DFT results

C8H11N5O3 (P-1) by r2SCAN + spin-orbit coupling -> VB spin splitting 0.00 meV, VB spin-splitting coefficient α 0.00 eV Å, conduction-band spin splitting 0.00 meV, conduction band spin splitting parameter α_c 0.00 eV Å
SnBe2SiP4 (I-4) by r2SCAN + spin-orbit coupling -> VB spin splitting 0.00 meV, conduction-band spin splitting 0.00 meV
VCuK2Se4 (Fddd) by r2SCAN + spin-orbit coupling -> VB spin splitting 0.00 meV, VB spin-splitting coefficient α 0.00 eV Å, conduction-band spin splitting 0.00 meV, conduction band spin splitting parameter α_c 0.00 eV Å
HgGa2Se2 (R-3m) by r2SCAN + spin-orbit coupling -> VB spin splitting 0.00 meV, VB spin-splitting coefficient α 0.00 eV Å, conduction-band spin splitting 0.00 meV, conduction band spin splitting parameter α_c 0.00 eV Å
C11H12Cl2 (P-1) by r2SCAN + spin-orbit coupling -> VB spin splitting 0.00 meV, VB spin-splitting coefficient α 0.00 eV Å, conduction-band spin splitting 0.00 meV, conduction band spin splitting parameter α_c 0.00 eV Å
GaPO2S2 (P1) by r2SCAN + spin-orbit coupling -> VB spin splitting 0.00 meV, conduction-band spin splitting 7 meV
RbLiLaBr5 (C2/c) by r2SCAN + spin-orbit coupling -> VB spin splitting 0.00 meV, VB spin-splitting coefficient α 0.00 eV Å, conduction-band spin splitting 0.00 meV, conduction band spin splitting parameter α_c 0.00 eV Å
RhAlLa2O6 (Fm-3m) by r2SCAN + spin-orbit coupling -> VB spin splitting 0.00 meV, VB spin-splitting coefficient α 0.00 eV Å, conduction-band spin splitting 0.00 meV, conduction band spin splitting parameter α_c 0.00 eV Å
C15H16INO (P-1) by r2SCAN + spin-orbit coupling -> VB spin splitting 0.00 meV, VB spin-splitting coefficient α 0.00 eV Å, conduction-band spin splitting 0.00 meV, conduction band spin splitting parameter α_c 0.00 eV Å
Sn2Pd2NbSc (Pmn21) by r2SCAN + spin-orbit coupling -> VB spin splitting 0.00 meV, VB spin-splitting coefficient α 0.06 eV Å, conduction-band spin splitting 9 meV, conduction band spin splitting parameter α_c 0.22 eV Å
K2PbP4O12 (I-4) by r2SCAN + spin-orbit coupling -> VB spin splitting 0.00 meV, conduction-band spin splitting 110 meV, conduction band spin splitting parameter α_c 0.45 eV Å
MgY2GeO6 (R-3) by r2SCAN + spin-orbit coupling -> VB spin splitting 0.00 meV, VB spin-splitting coefficient α 0.00 eV Å, conduction-band spin splitting 0.00 meV, conduction band spin splitting parameter α_c 0.00 eV Å
C15H16O5 (P-1) by r2SCAN + spin-orbit coupling -> VB spin splitting 0.00 meV, VB spin-splitting coefficient α 0.00 eV Å, conduction-band spin splitting 0.00 meV, conduction band spin splitting parameter α_c 0.00 eV Å
Li3BP2O8 (P-1) by r2SCAN + spin-orbit coupling -> VB spin splitting 0.00 meV, VB spin-splitting coefficient α 0.00 eV Å, conduction-band spin splitting 0.00 meV, conduction band spin splitting parameter α_c 0.00 eV Å
low clinoenstatite magnesium metasilicate by r2SCAN + spin-orbit coupling -> VB spin splitting 0.00 meV, VB spin-splitting coefficient α 0.00 eV Å, conduction-band spin splitting 0.00 meV, conduction band spin splitting parameter α_c 0.00 eV Å
NbO(N2H6)F5·H2O (Pnma) by r2SCAN + spin-orbit coupling -> VB spin splitting 0.00 meV, VB spin-splitting coefficient α 0.00 eV Å, conduction-band spin splitting 0.00 meV, conduction band spin splitting parameter α_c 0.00 eV Å
SnRbCsTeS2 (C2/m) by r2SCAN + spin-orbit coupling -> VB spin splitting 0.00 meV, VB spin-splitting coefficient α 0.00 eV Å, conduction-band spin splitting 0.00 meV, conduction band spin splitting parameter α_c 0.00 eV Å
Fr2Ag2TiSe4 (C222) by r2SCAN + spin-orbit coupling -> VB spin splitting 17 meV, conduction-band spin splitting 0.00 meV, conduction band spin splitting parameter α_c 0.06 eV Å
AgC3O4N (Pbca) by r2SCAN + spin-orbit coupling -> VB spin splitting 0.00 meV, VB spin-splitting coefficient α 0.00 eV Å, conduction-band spin splitting 0.00 meV, conduction band spin splitting parameter α_c 0.00 eV Å
CdNaCl3 (R-3) by r2SCAN + spin-orbit coupling -> VB spin splitting 0.00 meV, VB spin-splitting coefficient α 0.00 eV Å, conduction-band spin splitting 0.00 meV, conduction band spin splitting parameter α_c 0.00 eV Å
C18H20Li2O12 (P-1) by r2SCAN + spin-orbit coupling -> VB spin splitting 0.00 meV, VB spin-splitting coefficient α 0.00 eV Å, conduction-band spin splitting 0.00 meV, conduction band spin splitting parameter α_c 0.00 eV Å
Tl2CsF3 (Pmc21) by r2SCAN + spin-orbit coupling -> VB spin splitting 3 meV, conduction-band spin splitting 13 meV, conduction band spin splitting parameter α_c 0.13 eV Å
YSb5O12 (R-3m) by r2SCAN + spin-orbit coupling -> VB spin splitting 0.00 meV, VB spin-splitting coefficient α 0.00 eV Å, conduction-band spin splitting 0.00 meV, conduction band spin splitting parameter α_c 0.00 eV Å
BiYO3 (C2/m) by r2SCAN + spin-orbit coupling -> VB spin splitting 0.00 meV, VB spin-splitting coefficient α 0.00 eV Å, conduction-band spin splitting 0.00 meV, conduction band spin splitting parameter α_c 0.00 eV Å
Be2CaAs2 (P-3m1) by r2SCAN + spin-orbit coupling -> VB spin splitting 0.00 meV, VB spin-splitting coefficient α 0.00 eV Å, conduction-band spin splitting 0.00 meV, conduction band spin splitting parameter α_c 0.00 eV Å
Hg3Cs2Br8 (C2/m) by r2SCAN + spin-orbit coupling -> VB spin splitting 0.00 meV, VB spin-splitting coefficient α 0.00 eV Å, conduction-band spin splitting 0.00 meV, conduction band spin splitting parameter α_c 0.00 eV Å
wadeite-type potassium tetrasilicate by r2SCAN + spin-orbit coupling -> VB spin splitting 0.00 meV, VB spin-splitting coefficient α 0.00 eV Å, conduction-band spin splitting 0.00 meV, conduction band spin splitting parameter α_c 0.00 eV Å
BiPbFr (Imm2) by r2SCAN + spin-orbit coupling -> VB spin splitting 85 meV, VB spin-splitting coefficient α 0.67 eV Å, conduction-band spin splitting 130 meV
UTl4O5 (I4/m) by r2SCAN + spin-orbit coupling -> VB spin splitting 0.00 meV, VB spin-splitting coefficient α 0.00 eV Å, conduction-band spin splitting 0.00 meV, conduction band spin splitting parameter α_c 0.00 eV Å
NiCs3F7 (P4/mbm) by r2SCAN + spin-orbit coupling -> VB spin splitting 0.00 meV, VB spin-splitting coefficient α 0.00 eV Å, conduction-band spin splitting 0.00 meV, conduction band spin splitting parameter α_c 0.00 eV Å
MgYKCl6 (P-31c) by r2SCAN + spin-orbit coupling -> VB spin splitting 0.00 meV, VB spin-splitting coefficient α 0.00 eV Å, conduction-band spin splitting 0.00 meV, conduction band spin splitting parameter α_c 0.00 eV Å
C4H4O5N (P-1) by r2SCAN + spin-orbit coupling -> VB spin splitting 0.00 meV, VB spin-splitting coefficient α 0.00 eV Å, conduction-band spin splitting 0.00 meV, conduction band spin splitting parameter α_c 0.00 eV Å